- the reaction Ru(CH3)Cp(CO)2* → RuCp(CO)2* + CH3* on Ru(0001) precovered with 1.9 (Cp) per nm², 1.59 nm² cell: r2SCAN+rVV10//rev-vdW-DF2 (remark: the same calculation in rev-vdW-DF2 missed its lab check on clean surfaces' barriers; the clean surface's value is doubtful) energy of the transition state less that on the clean surface, both relative to the gas 0.17 eV